Computed values

With ωB97X-D3(BJ), we obtain for the gas-phase ligand exchange HfHF3 + BH3 → HfH2F2 + BH2F a reaction entropy change ΔS at 298 K and a pressure of 1 bar of 15.2 J/(mol K) and a change in zero-point energy on reaction of 0.6 kJ mol⁻¹. With HSE06, we obtain for osmium substituting for titanium in rutile (TiO2) (charge -1, spin 1/2, about C2h symmetry, nucleus: O with 3 Ti at 1.92 to 2.03 Å, 4.09 Å from the atom with the most spin, mean of 4 alike) a smallest-magnitude principal value of the ¹⁷O hyperfine tensor of -0.05 MHz, a ¹⁷O HFC principal value Aii (second largest in magnitude) of -0.09 MHz, a ¹⁷O A-tensor eigenvalue of largest magnitude of -0.86 MHz and a core correction A1c to the ¹⁷O Fermi-contact hyperfine coupling of 0.11 MHz. With LAK on r2SCAN geometries, we obtain for an In atom (neighbours O at 2.05, 2.10, 2.12, 2.14 and 2.19 Å; nearest metal Ga at 3.09 Å; 3.77 Å from the defect) at an O vacancy holding one H (charge 0; as H on metal; the missing O was bonded to 1 In, 1 Ga and 2 Zn; nearest metals Zn at 1.9 Å, Ga at 1.9 Å, Zn at 2.4 Å, In at 2.4 Å and Ga at 2.6 Å) in amorphous In-Ga-Zn-O (In:Ga:Zn = 3:2:1) (remark: a learned potential made the glass; this form is never the stable one in HSE06) a l = 0 component of the spin population in the atom's PAW augmentation sphere of 0.001 electrons, an atomic p spin population (PAW sphere) of 0.001 electrons and a d-orbital spin population in the atom's PAW sphere of 0.001 electrons. Calculations on the reactant complex of the gas-phase protolysis V(N(CH3)2)4 + HCOOH → V(N(CH3)2)3(HCOO) + HN(CH3)2 (doublet) with r2SCAN-D4//ωB97X-D3(BJ) (remark: not checked against measurements) yield a relative enthalpy ΔH at 298 K (isolated reactants taken as zero) of -46.5 kJ mol⁻¹. With rev-vdW-DF2, we obtain for the reaction H2O* → OH* + H* on Ru(10-15) precovered with 1.2 dmbd per nm² (1.69 nm² cell, dmbd: 2,3-dimethylbutadiene) (remark: not checked against measurements) a reaction energy for separately adsorbed reactants and products of -0.94 eV. With HSE06, we obtain for cobalt substituting for hafnium in ordered Hf0.5Zr0.5O2 [Pc, monoclinic] (polar orthorhombic phase, Hf and Zr in alternate (001) planes, charge 0, spin 5/2, about C1 symmetry, nucleus: O with 1 Co at 1.96 Å and 2 Zr at 2.05 to 2.17 Å, 1.96 Å from the atom with the most spin) (remark: a lower, rearranged state exists) a PAW-sphere p spin population of the atom of 0.162 electrons. Calculations on an O atom (bonded to 1 In and 2 Ga; 2.74 Å from the defect) at an O vacancy holding one H (charge +1; as H on metal; the missing O was bonded to 1 In and 2 Ga; nearest metals Ga at 1.9 Å, Ga at 2.1 Å, In at 2.2 Å, Ga at 3.6 Å and Ga at 3.6 Å) in amorphous In-Ga-O with In:Ga = 1:5 with r²SCAN (remark: such values missed their lab check; a learned potential made the glass) yield an oxygen-17 quadrupolar coupling C_Q of 4.09 MHz and an asymmetry parameter η of the electric field gradient tensor of 0.49. Calculations on an Mo atom inserted into amorphous GeSe (charge +6, mean over cells' lowest sites) with r²SCAN (remark: a learned potential made the glass; an electronic state is unsure) yield a QTAIM charge of Mo of 1.08 e and a spin moment of the whole cell (N↑ − N↓) of 0.0 μ_B. With B3LYP-D4/C-PCM, we obtain for the second transition state in the aqueous cleavage of the Si-O bond of SiF3-OSi(OH)3 (a cluster model of SiO2) by F⁻ (4 further explicit waters, etchant at 1 mol/L, associative path; at this point: Si-O forms) a Si–O distance to the leaving group of 1.674 Å, an imaginary frequency magnitude of 75 cm⁻¹, a silicon–oxygen separation along the forming bond of 2.762 Å and a bond angle between the attacking and departing groups of 77 deg. Calculations on SiOC(CH3)(CHC(CH3)(O)) adsorbed on Sc/Si-terminated ScSi(010) (axes c < a < b) with rev-vdW-DF2 yield an adsorbate O–Si bond length of 1.83 Å. Calculations on a surface Co atom (bonded to 9 Co, and to Si of the adsorbate; level with the adsorbate-free surface's top heavy atom) beside reacted SiI4 (split into Si (on Co) and 4 × I (on Co)) on pristine Co(0001) (coverage 1.19 per nm²) with PBEsol ΔSCF on r2SCAN+rVV10 geometries (remark: its lab check passed, but had no case like this; other products may be lower; about the mean of a spin-split line) yield a binding energy offset of the cobalt 2p3/2 photoemission peak from the substrate's own peak of -0.13 eV. With PBE0-D3(BJ)/SMD//B3LYP-D4 with no outer waters, we obtain for the aqueous conversion of [Ti(NH3)(H2O)6]⁴⁺ (capped trigonal prismatic, singlet) to [Ti(NH3)(H2O)7]⁴⁺ (square antiprismatic, singlet) (balanced by liquid water) (remark: not checked against measurements) a standard Gibbs free energy change at 25 °C of 9.4 kJ mol⁻¹.